At the G₀W₀@r²SCAN (with r²SCAN's spin-orbit coupling added) level, Li2HgSiTe4 in I-4, tetragonal shows a theoretical least direct gap by G0W0 with spin-orbit coupling of 2.59 eV and a theoretical excess of the least direct gap over the band gap by G0W0 with spin-orbit coupling of 0.07 eV.
According to G₀W₀@r²SCAN (with r²SCAN's spin-orbit coupling added), Tl2HgSnTe4 in I-42m, tetragonal has a theoretical least direct gap by G0W0 with spin-orbit coupling of 0.90 eV and a theoretical excess of the least direct gap over the band gap by G0W0 with spin-orbit coupling of 0.34 eV.
According to G₀W₀@r²SCAN (with r²SCAN's spin-orbit coupling added), BiTaO5 in Cc, monoclinic has a theoretical least direct gap by G0W0 with spin-orbit coupling of 2.21 eV and a theoretical excess of the least direct gap over the band gap by G0W0 with spin-orbit coupling of 0.00 eV.
At the G₀W₀@r²SCAN (with r²SCAN's spin-orbit coupling added) level, BeTe4SeO10F4 in Pm, monoclinic shows a theoretical least direct gap by G0W0 with spin-orbit coupling of 5.95 eV and a theoretical excess of the least direct gap over the band gap by G0W0 with spin-orbit coupling of 0.06 eV.
According to G₀W₀@r²SCAN (with r²SCAN's spin-orbit coupling added), orthorhombic Bi2Se3 in Pnma has a theoretical least direct gap by G0W0 with spin-orbit coupling of 1.08 eV and a theoretical excess of the least direct gap over the band gap by G0W0 with spin-orbit coupling of 0.00 eV.
At the G₀W₀@r²SCAN (with r²SCAN's spin-orbit coupling added) level, arsenic telluride in P6_3, hexagonal shows a theoretical least direct gap by G0W0 with spin-orbit coupling of 1.36 eV and a theoretical excess of the least direct gap over the band gap by G0W0 with spin-orbit coupling of 0.00 eV.
At the G₀W₀@r²SCAN level, boron trifluoride in P2_1/c, monoclinic shows a theoretical least direct gap by G0W0 with spin-orbit coupling of 14.68 eV and a theoretical excess of the least direct gap over the band gap by G0W0 with spin-orbit coupling of 0.18 eV.
At the G₀W₀@r²SCAN level, olivine magnesium orthosilicate shows a theoretical least direct gap by G0W0 with spin-orbit coupling of 8.40 eV and a theoretical excess of the least direct gap over the band gap by G0W0 with spin-orbit coupling of 0.00 eV.
According to G₀W₀@r²SCAN (with r²SCAN's spin-orbit coupling added), AlOBr in Pca21 has a theoretical least direct gap by G0W0 with spin-orbit coupling of 5.95 eV and a theoretical excess of the least direct gap over the band gap by G0W0 with spin-orbit coupling of 0.00 eV.
According to G₀W₀@r²SCAN (with r²SCAN's spin-orbit coupling added), Sb2TeS2 in Pnma, orthorhombic has a theoretical least direct gap by G0W0 with spin-orbit coupling of 1.75 eV and a theoretical excess of the least direct gap over the band gap by G0W0 with spin-orbit coupling of 0.04 eV.
At the G₀W₀@r²SCAN (with r²SCAN's spin-orbit coupling added) level, BeBrF in Pbcm, orthorhombic shows a theoretical least direct gap by G0W0 with spin-orbit coupling of 8.44 eV and a theoretical excess of the least direct gap over the band gap by G0W0 with spin-orbit coupling of 0.00 eV.
According to G₀W₀@r²SCAN, boron nitride in Pbam, orthorhombic has a theoretical least direct gap by G0W0 with spin-orbit coupling of 8.75 eV and a theoretical excess of the least direct gap over the band gap by G0W0 with spin-orbit coupling of 1.35 eV.
According to G₀W₀@r²SCAN (with r²SCAN's spin-orbit coupling added), Hg2SnS4 in P-42m, tetragonal has a theoretical least direct gap by G0W0 with spin-orbit coupling of 1.77 eV and a theoretical excess of the least direct gap over the band gap by G0W0 with spin-orbit coupling of 0.00 eV.
According to G₀W₀@r²SCAN (with r²SCAN's spin-orbit coupling added), Rb2HgSnTe4 in I-42m, tetragonal has a theoretical least direct gap by G0W0 with spin-orbit coupling of 1.80 eV and a theoretical excess of the least direct gap over the band gap by G0W0 with spin-orbit coupling of 0.41 eV.
At the G₀W₀@r²SCAN (with r²SCAN's spin-orbit coupling added) level, LaRhS3 in Pnma, orthorhombic shows a theoretical least direct gap by G0W0 with spin-orbit coupling of 1.45 eV and a theoretical excess of the least direct gap over the band gap by G0W0 with spin-orbit coupling of 0.07 eV.
At the G₀W₀@r²SCAN (with r²SCAN's spin-orbit coupling added) level, W3Se6S4 in C2, monoclinic shows a theoretical least direct gap by G0W0 with spin-orbit coupling of 2.03 eV and a theoretical excess of the least direct gap over the band gap by G0W0 with spin-orbit coupling of 0.15 eV.
At the G₀W₀@r²SCAN (with r²SCAN's spin-orbit coupling added) level, LiSrLaAs2 in P6_3mc, hexagonal shows a theoretical least direct gap by G0W0 with spin-orbit coupling of 1.99 eV and a theoretical excess of the least direct gap over the band gap by G0W0 with spin-orbit coupling of 0.77 eV.
According to G₀W₀@r²SCAN (with r²SCAN's spin-orbit coupling added), InAlAs2 in Pna21 has a theoretical least direct gap by G0W0 with spin-orbit coupling of 1.75 eV and a theoretical excess of the least direct gap over the band gap by G0W0 with spin-orbit coupling of 0.00 eV.
At the G₀W₀@r²SCAN (with r²SCAN's spin-orbit coupling added) level, BaZrS3 in Cmcm shows a theoretical least direct gap by G0W0 with spin-orbit coupling of 2.04 eV and a theoretical excess of the least direct gap over the band gap by G0W0 with spin-orbit coupling of 0.32 eV.
According to G₀W₀@r²SCAN (with r²SCAN's spin-orbit coupling added), Li2HgSnTe4 in Pmn2_1, orthorhombic has a theoretical least direct gap by G0W0 with spin-orbit coupling of 1.48 eV and a theoretical excess of the least direct gap over the band gap by G0W0 with spin-orbit coupling of 0.00 eV.